First-principles data

rutile cell of 8 TiO₂ formula units in which silicon replaces 3 of the titanium atoms, one quasi-random cell, stress-free, space group P-1, the ideal rutile cell's axes a ≤ b / PBEsol on r2SCAN+rVV10 geometries (remark: not checked against measurements; functionals give different space groups) / mean Z*_aa(Ti): 5.45 e / avg. Ti Born effective charge (BEC, bb component): 5.41 e / mean cc component of the Born effective charge tensor of Ti: 6.60 e / mean Z*_aa(Si): 4.22 e / avg. Si Born effective charge (BEC, bb component): 4.17 e / mean cc component of the Born effective charge tensor of Si: 4.98 e
perovskite SrTiO₃ with 1 Ti replaced by Zr in a supercell of 4 formula units, (001) film at -1% biaxial strain, space group P1, pseudocubic axes a ≤ b / PBEsol on r2SCAN+rVV10 geometries (remark: not checked against measurements; for one orientation of the dopants) / mean Z*_aa(Ti): 6.90 e / avg. Ti Born effective charge (BEC, bb component): 6.90 e / mean cc component of the Born effective charge tensor of Ti: 6.14 e / mean Z*_aa(O): -3.09 e / avg. O Born effective charge (BEC, bb component): -3.10 e / mean cc component of the Born effective charge tensor of O: -2.96 e
rutile cell of 8 TiO₂ formula units in which germanium replaces 2 of the titanium atoms, one quasi-random cell, stress-free, space group Cm, the ideal rutile cell's axes a ≤ b / PBEsol on r2SCAN+rVV10 geometries (remark: not checked against measurements) / mean Z*_aa(Ti): 6.13 e / avg. Ti Born effective charge (BEC, bb component): 6.13 e / mean cc component of the Born effective charge tensor of Ti: 7.16 e / mean Z*_aa(Ge): 4.60 e / avg. Ge Born effective charge (BEC, bb component): 4.60 e / mean cc component of the Born effective charge tensor of Ge: 5.39 e
perovskite SrTiO₃ with 4 Sr replaced by Ca in a supercell of 8 formula units, one quasi-random cell, (110) film at +2% biaxial strain, space group P1, pseudocubic axes a ≤ b / PBEsol on r2SCAN+rVV10 geometries (remark: not checked against measurements; for one orientation of the dopants) / mean Z*_aa(Ti): 6.68 e / avg. Ti Born effective charge (BEC, bb component): 5.75 e / mean cc component of the Born effective charge tensor of Ti: 6.29 e / mean Z*_aa(O): -3.06 e / avg. O Born effective charge (BEC, bb component): -2.77 e / mean cc component of the Born effective charge tensor of O: -2.95 e
TiO₂ with a rutile-type crystal structure, (111) film at +1% biaxial strain, space group C2/c, the ideal rutile cell's axes a ≤ b / PBEsol on r2SCAN+rVV10 geometries (remark: not checked against measurements; its symmetry isn't settled) / mean Z*_aa(Ti): 6.12 e / avg. Ti Born effective charge (BEC, bb component): 6.12 e / mean cc component of the Born effective charge tensor of Ti: 7.63 e / mean Z*_aa(O): -3.06 e / avg. O Born effective charge (BEC, bb component): -3.06 e / mean cc component of the Born effective charge tensor of O: -3.82 e
anatase TiO₂ supercell of 8 formula units with 2 Ti replaced by Mg and 2 O vacancies, lowest arrangement found, stress-free, space group P21, the ideal anatase cell's axes a ≤ b / PBEsol on r2SCAN+rVV10 geometries (remark: not checked against measurements; the anatase cell is probably only metastable; the anatase cell is partly reconstructed) / mean Z*_aa(Ti): 5.00 e / avg. Ti Born effective charge (BEC, bb component): 5.08 e / mean cc component of the Born effective charge tensor of Ti: 5.44 e / mean Z*_aa(Mg): 2.26 e / avg. Mg Born effective charge (BEC, bb component): 2.16 e / mean cc component of the Born effective charge tensor of Mg: 2.42 e
anatase TiO₂ supercell of 16 formula units with 2 Sc and 1 Mo substituting for Ti, lowest arrangement found, stress-free, space group P-4m2, the ideal anatase cell's axes a ≤ b / PBEsol on r2SCAN+rVV10 geometries (remark: not checked against measurements) / mean Z*_aa(Ti): 6.48 e / avg. Ti Born effective charge (BEC, bb component): 6.48 e / mean cc component of the Born effective charge tensor of Ti: 5.52 e / mean Z*_aa(Sc): 4.75 e / avg. Sc Born effective charge (BEC, bb component): 4.75 e / mean cc component of the Born effective charge tensor of Sc: 4.31 e
8-formula-unit anatase TiO₂ cell containing 2 Er_Ti and 1 oxygen vacancy (V_O), lowest arrangement found, stress-free, space group P1, the ideal anatase cell's axes a ≤ b / PBEsol on r2SCAN+rVV10 geometries (remark: not checked against measurements; the anatase cell is probably only metastable; the anatase cell is partly reconstructed) / mean Z*_aa(Ti): 5.08 e / avg. Ti Born effective charge (BEC, bb component): 4.90 e / mean cc component of the Born effective charge tensor of Ti: 5.08 e / mean Z*_aa(Er): 4.26 e / avg. Er Born effective charge (BEC, bb component): 3.83 e / mean cc component of the Born effective charge tensor of Er: 4.35 e
rutile cell of 8 TiO₂ formula units in which tin replaces 3 of the titanium atoms, one quasi-random cell, stress-free, space group Imm2, the ideal rutile cell's axes a ≤ b / PBEsol on r2SCAN+rVV10 geometries (remark: not checked against measurements; functionals give different space groups) / mean Z*_aa(Ti): 5.74 e / avg. Ti Born effective charge (BEC, bb component): 5.74 e / mean cc component of the Born effective charge tensor of Ti: 7.05 e / mean Z*_aa(Sn): 4.53 e / avg. Sn Born effective charge (BEC, bb component): 4.53 e / mean cc component of the Born effective charge tensor of Sn: 4.98 e
rutile TiO₂ supercell (8 formula units) with 2 In and 2 Ta substituting for Ti atoms, lowest arrangement found, stress-free, space group Ima2, the ideal rutile cell's axes a ≤ b / PBEsol on r2SCAN+rVV10 geometries (remark: not checked against measurements) / mean Z*_aa(Ti): 6.13 e / avg. Ti Born effective charge (BEC, bb component): 6.13 e / mean cc component of the Born effective charge tensor of Ti: 6.44 e / mean Z*_aa(Ta): 6.59 e / avg. Ta Born effective charge (BEC, bb component): 6.59 e / mean cc component of the Born effective charge tensor of Ta: 8.64 e
rutile TiO₂ supercell (8 formula units) with 1 Ga and 1 V substituting for Ti atoms, lowest arrangement found, stress-free, space group P1, the ideal rutile cell's axes a ≤ b / PBEsol on r2SCAN+rVV10 geometries (remark: not checked against measurements) / mean Z*_aa(Ti): 5.73 e / avg. Ti Born effective charge (BEC, bb component): 5.68 e / mean cc component of the Born effective charge tensor of Ti: 7.00 e / mean Z*_aa(V): 5.09 e / avg. V Born effective charge (BEC, bb component): 6.32 e / mean cc component of the Born effective charge tensor of V: 6.33 e
rutile TiO2 with 1 La for Ti and 1 V for Ti in 8 formula units, lowest arrangement found, stress-free, space group P1, the ideal rutile cell's axes a ≤ b / PBEsol on r2SCAN+rVV10 geometries (remark: not checked against measurements; the rutile cell is partly reconstructed) / mean Z*_aa(Ti): 5.21 e / avg. Ti Born effective charge (BEC, bb component): 5.23 e / mean cc component of the Born effective charge tensor of Ti: 6.11 e / mean Z*_aa(La): 4.35 e / avg. La Born effective charge (BEC, bb component): 4.19 e / mean cc component of the Born effective charge tensor of La: 5.79 e
Ruddlesden-Popper Sr₂TiO₄ with 4 Sr replaced by Pb per 4 formula units, lowest arrangement found, stress-free, space group P21/m, the ideal Ruddlesden-Popper cell's axes a ≤ b / PBEsol on r2SCAN+rVV10 geometries (remark: not checked against measurements) / mean Z*_aa(Ti): 6.44 e / avg. Ti Born effective charge (BEC, bb component): 5.71 e / mean cc component of the Born effective charge tensor of Ti: 5.19 e / mean Z*_aa(O): -3.15 e / avg. O Born effective charge (BEC, bb component): -2.74 e / mean cc component of the Born effective charge tensor of O: -2.83 e
perovskite CaTiO₃ with 7 Ti replaced by Zr in a supercell of 8 formula units, one quasi-random cell, stress-free, space group P-1, pseudocubic axes a ≤ b ≤ c / PBEsol on r2SCAN+rVV10 geometries (remark: not checked against measurements) / mean Z*_aa(Ti): 6.18 e / avg. Ti Born effective charge (BEC, bb component): 6.11 e / mean cc component of the Born effective charge tensor of Ti: 6.31 e / mean Z*_aa(O): -2.74 e / avg. O Born effective charge (BEC, bb component): -2.80 e / mean cc component of the Born effective charge tensor of O: -2.81 e
rutile cell of 8 TiO₂ formula units in which zirconium replaces 5 of the titanium atoms, one quasi-random cell, stress-free, space group Imm2, the ideal rutile cell's axes a ≤ b / PBEsol on r2SCAN+rVV10 geometries (remark: not checked against measurements) / mean Z*_aa(Ti): 5.38 e / avg. Ti Born effective charge (BEC, bb component): 5.38 e / mean cc component of the Born effective charge tensor of Ti: 6.73 e / mean Z*_aa(Zr): 5.73 e / avg. Zr Born effective charge (BEC, bb component): 5.73 e / mean cc component of the Born effective charge tensor of Zr: 6.76 e
anatase polymorph of TiO₂, (001) film strained 50% of the way to the lattice of SrVO3, space group I41/amd, the ideal anatase cell's axes a ≤ b / PBEsol on r2SCAN+rVV10 geometries (remark: not checked against measurements) / mean Z*_aa(Ti): 6.55 e / avg. Ti Born effective charge (BEC, bb component): 6.55 e / mean cc component of the Born effective charge tensor of Ti: 5.78 e / mean Z*_aa(O): -3.27 e / avg. O Born effective charge (BEC, bb component): -3.27 e / mean cc component of the Born effective charge tensor of O: -2.89 e